Formula, Symmetry, Case, Functional, Remark, Result, observed
cubic AgBC4N4, P-43m, -, DD-RSH-CAM, -, computed maximum bandgap in the neighbourhood of the Fermi energy 9.458 eV; computed energy of the lowest unoccupied state relative to the highest occupied state 9.458 eV, -
rhombohedral K4CdBr6, R-3c, "neutral point defect Cu_{i}, 44-atom cell, from the pure elements", HSE06, doubtful: it includes the strain energy of another functional's geometry, E_form 2.6 eV, -
orthorhombic ordered MgS0.2Se0.8(010) surface, Immm, 5.4 Å film, HSE06, -, surface energy γ 0.3 J/m², -
HfTiZr8In2, C2/m, -, HSE06, -, heat of formation -0.1 eV per atom, -
α-Rb2Te(010) surface, Pnma, 8.2 Å film, PET-OMAD-S+D3(BJ) (machine-learned potential), -, surface energy γ 0.4 J/m², -
tetragonal MgZr4Cu, P4/mmm, "point defect Au_{Mg}, 1 in 4", PET-OMat-S (machine-learned potential), -, substitution energy -1.2 eV, -
rhombohedral MgV2O4, R3m, "point defect Al_{Mg} (4-fold site), 1 in 4", r²SCAN, -, a 5.856 Å; unit-cell edge length c 14.71 Å; average bond length at the dopant site (4 nearest neighbors) 1.798 Å; atomic volume change ΔΩ/Ω0 -1.119 %, -
stannite Cu2CdSnSe4, -, "point defect Mn_{Sn}, 1 in 4", r²SCAN, "doubtful: the moment doesn't fit the electron count, so bands are partly filled on this k-mesh", total spin moment ms of the cell 3.147 μ_B; maximum local spin moment 4.101 μ_B, -
monoclinic YAgSnTe3, P2_1/m, "neutral point defect v_{Ag}, 24-atom cell, from the pure elements", PET-OMAD-S (machine-learned potential), -, E_form 0.6 eV, -
MgSiO3 post-perovskite, Cmcm, "Ti substituting for Mg, 1 in 10", DD-r²SCANH, doubtful, computed maximum bandgap in the neighbourhood of the Fermi energy 4.696 eV, "undoped MgSiO3 (enstatite, Pbca): band gap = 8.8 eV (300 K, normal-incidence specular reflectance)"
rhombohedral Ti2Pt3Cu3(10-10) surface, R32, 10.1 Å film, HSE06, doubtful: it includes the strain energy of another functional's geometry, surface energy γ 2.0 J/m², -
tetragonal YCoAl5, P4/mmm, "point defect Fe_{Co}, 16.7% Fe", HSE06, -, density of electronic states g(E) within roughly 0.4 eV on either side of the Fermi level 0.246 states/eV per atom, -